PET-OMAD-S (machine-learned potential) predicts that HfGe2TiO8 in Cmmm has a volume of 10.4 Å³/atom.